{"formula": "Cs₂MgI₄", "sg": "I4/mmm, tetragonal", "xc": "DFT-PBEsol", "elastic stiffness constant C33 [GPa]": 26.14, "elastic stiffness constant C44 [GPa]": 1.90, "Poisson's ratio νH in the Hill approximation": 0.337, "longitudinal sound velocity vl (polycrystalline) [km s⁻¹]": 2.169, "transverse sound velocity vt of the polycrystalline aggregate [km s⁻¹]": 1.075, "Debye temperature derived from elastic moduli [K]": 101.2}
{"formula": "Rb₄RhO₄", "sg": "C2/m, monoclinic", "xc": "DFT-HSE06", "largest local magnetic moment (spin contribution) [μ_B]": 1.537}